DFT results

NaSr3TaS6 (space group No. 167)
functional: r2SCAN
electron density of states mass: 1.4 m_e
effective density of conduction states at 300 K: 4.3e+19 per cm³
distance to the next conduction band: 0.00 eV
hole mass: 2.8 m_e
hole density of states mass: 7.1 m_e
effective density of valence states at 300 K: 4.7e+20 per cm³

K3CuS2 (space group No. 167)
functional: r2SCAN+rVV10
electron density of states mass: 0.47 m_e
effective density of conduction states at 300 K: 8.1e+18 per cm³
distance to the next conduction band: 0.87 eV
hole mass: 13 m_e
hole density of states mass: 20 m_e
effective density of valence states at 300 K: 2.2e+21 per cm³

RbSc2Br6 (space group No. 12)
functional: r2SCAN+rVV10
electron density of states mass: 5.8 m_e
effective density of conduction states at 300 K: 3.5e+20 per cm³
distance to the next conduction band of its spin: 0.04 eV
hole mass: 11 m_e
hole density of states mass: 9.9 m_e
effective density of valence states at 300 K: 7.8e+20 per cm³

ZnFeSnO4 (space group No. 91)
functional: r2SCAN+U
electron density of states mass: 0.29 m_e
effective density of conduction states at 300 K: 3.9e+18 per cm³
distance to the next conduction band of its spin: 2.18 eV
hole mass: 6.5 m_e
hole density of states mass: 5.2 m_e
effective density of valence states at 300 K: 3e+20 per cm³

Bi3O4F (space group No. 166)
functional: r2SCAN
electron density of states mass: 2.5 m_e
effective density of conduction states at 300 K: 9.9e+19 per cm³
distance to the next conduction band: 1.12 eV
hole mass: 2.5 m_e
hole density of states mass: 4.2 m_e
effective density of valence states at 300 K: 2.2e+20 per cm³

Na2TiS3 (space group No. 12)
functional: r2SCAN
electron density of states mass: 7.3 m_e
effective density of conduction states at 300 K: 4.9e+20 per cm³
distance to the next conduction band: 0.01 eV
hole mass: 0.76 m_e
hole density of states mass: 1.2 m_e
effective density of valence states at 300 K: 3.2e+19 per cm³

C32H24N2O2 (space group C2)
functional: r2SCAN+rVV10
electron density of states mass: 6.2 m_e
effective density of conduction states at 300 K: 3.9e+20 per cm³
distance to the next conduction band: 0.29 eV
hole mass: 6.7 m_e
hole density of states mass: 6.0 m_e
effective density of valence states at 300 K: 3.7e+20 per cm³

NbIrCuIn (space group No. 216)
functional: r2SCAN
electron density of states mass: 2.6 m_e
effective density of conduction states at 300 K: 1e+20 per cm³
distance to the next conduction band: 0.07 eV
hole mass: 1.1 m_e
hole density of states mass: 4.7 m_e
effective density of valence states at 300 K: 2.5e+20 per cm³

gadolinium pyrogermanate (space group No. 227)
functional: r2SCAN
electron density of states mass: 0.33 m_e
effective density of conduction states at 300 K: 4.8e+18 per cm³
distance to the next conduction band of its spin: 1.13 eV
hole mass: 1.8 m_e
hole density of states mass: 2.9 m_e
effective density of valence states at 300 K: 1.2e+20 per cm³

Rb2NpF7 (space group No. 15)
functional: r2SCAN
electron density of states mass: 14 m_e
effective density of conduction states at 300 K: 1.3e+21 per cm³
distance to the next conduction band of its spin: 0.00 eV
distance to the conduction bottom of the other spin: 1.00 eV
hole density of states mass: 16 m_e
effective density of valence states at 300 K: 1.6e+21 per cm³

CsHg2MnCl8 (space group No. 2)
functional: r2SCAN+U+rVV10
electron density of states mass: 7.0 m_e
effective density of conduction states at 300 K: 4.6e+20 per cm³
distance to the next conduction band of its spin: 1.59 eV
hole mass: 8.7 m_e
hole density of states mass: 10 m_e
effective density of valence states at 300 K: 8.1e+20 per cm³

boron iodide (space group No. 176)
functional: r2SCAN+rVV10
electron density of states mass: 3.0 m_e
effective density of conduction states at 300 K: 1.3e+20 per cm³
distance to the next conduction band: 0.00 eV
hole mass: 2.1 m_e
hole density of states mass: 7.5 m_e
effective density of valence states at 300 K: 5.1e+20 per cm³

Na3BeO3 (space group No. 14)
functional: r2SCAN
electron density of states mass: 12 m_e
effective density of conduction states at 300 K: 1e+21 per cm³
distance to the next conduction band of its spin: 0.00 eV
distance to the conduction bottom of the other spin: 3.48 eV
hole mass: 16 m_e
hole density of states mass: 13 m_e

Sr2TeI2 (space group P-3m1)
functional: r2SCAN+rVV10
electron density of states mass: 1.3 m_e
effective density of conduction states at 300 K: 3.6e+19 per cm³
distance to the next conduction band: 1.54 eV
hole mass: 1.4 m_e
hole density of states mass: 2.7 m_e
effective density of valence states at 300 K: 1.1e+20 per cm³

Ba3CaTc2N6 (space group No. 164)
functional: r2SCAN
electron density of states mass: 2.8 m_e
effective density of conduction states at 300 K: 1.2e+20 per cm³
distance to the next conduction band: 0.00 eV
hole mass: 2.1 m_e
hole density of states mass: 3.7 m_e
effective density of valence states at 300 K: 1.8e+20 per cm³

CaAg2GeF8 (space group No. 10)
functional: r2SCAN
electron density of states mass: 0.58 m_e
effective density of conduction states at 300 K: 1.1e+19 per cm³
distance to the next conduction band: 3.25 eV
hole mass: 13 m_e
hole density of states mass: 17 m_e
effective density of valence states at 300 K: 1.8e+21 per cm³